| Formula | Case | Functional | Remark | ²⁹Si a_iso [MHz] | ²⁹Si anisotropic hyperfine parameter b (with A∥ = a + 2b) [MHz] |
|---|---|---|---|---|---|
| Si-I | Cd substitutional (Cd(Si)), charge -1, spin 1/2, about Cs symmetry, nucleus: Si with 3 Si at 2.32 to 2.35 Å and 1 Cd at 2.49 Å, 4.07 Å from the atom with the most spin, mean of 2 alike | DD-PBE0 on HSE06 geometries | sensitive to the k-mesh; the isotropic part lacks core polarization | -9.71 | -5.34 |